Simulation summary

Compound; Symmetry; Functional; Computed band gap E_g [eV]
BaCaPb; Pnma; r2SCAN+rVV10; 0.48